Calculated properties

HSE06-D3(BJ)//r2SCAN+rVV10 predicts that the etch step (*N)Si(OH)3 + H2O(g) → *NH + Si(OH)4(g) (H2O breaking the last Si-N back bond, with a neighbouring group of the surface as the proton's relay; once the site has reacted with 2 H2O) on a-Si3N4 with 4.3 NH2/nm² and 4.3 NH/nm² (Si center with bond distances of 1.63, 1.64 and 1.64 Å to O and 1.71 Å to N before reaction, 1.71 Å bond cleaved, 1.16 nm² simulation cell) (remark: its edge-sharing tetrahedra may be unusually reactive; one patch of a glass that a learned potential made; one site of one small amorphous model; the surface is metastable, as it has a lower form) has a calculated post-step slab gap (thin slab, incl. surface states, free of gaseous products) of 4.22 eV, a highest occupied orbital energy ε_HOMO of the slab relative to E_vac (post-step, any volatile product removed) of -5.06 eV and a lowest unoccupied eigenvalue of the reacted slab, referenced to the vacuum level, with no gas-phase products present of -0.85 eV. HSE06-D3(BJ)//r2SCAN+rVV10 predicts that the etch step (*O)SiF3 + ClF3(g) → *OClF2 + SiF4(g) (ClF3 breaking the last Si-O back bond; once the site has reacted with 2 HF) on SiO2 (amorphous, F coverage 4.1 nm⁻²) (Si center with bond distances of 1.56, 1.57 and 1.57 Å to F and 1.60 Å to O before reaction, 1.60 Å bond cleaved, 1.45 nm² simulation cell) (remark: one edge is a state of the slab's back; one patch of a glass that a learned potential made; one site of one small amorphous model; the surface is metastable, as it has a lower form) has a calculated HOMO–LUMO gap of the thin slab before the step, including surface states of 7.71 eV, an E_HOMO − E_vac of the slab before reaction of -9.67 eV, a slab LUMO energy vs. vacuum before the reaction step of -1.96 eV, a calculated thin-slab bandgap (transition state, surface states included) of 4.68 eV, a calculated post-step slab gap (thin slab, incl. surface states, free of gaseous products) of 4.61 eV and a highest occupied orbital energy ε_HOMO of the slab relative to E_vac (post-step, any volatile product removed) of -8.91 eV. HSE06-D3(BJ)//r2SCAN+rVV10 predicts that the etch step (*Ge)2(*GeH)Ge(OCH3) + H2O(g) → (*Ge)2Ge(OCH3)(OH) + *GeH2 (H2O breaking the Ge-Ge dimer bond) on hydrogen-passivated Ge(100)-2×1 surface with one hydrogen atom on each dimer atom (1.28 nm² surface cell) (remark: its k-points omit Γ, so the gap may be too wide) has a calculated HOMO–LUMO gap of the thin slab before the step, including surface states of 1.74 eV, an E_HOMO − E_vac of the slab before reaction of -5.20 eV, a slab LUMO energy vs. vacuum before the reaction step of -3.45 eV, a calculated thin-slab bandgap (transition state, surface states included) of 1.75 eV and a calculated post-reaction thin-slab bandgap (products adsorbed, surface states included) of 1.84 eV.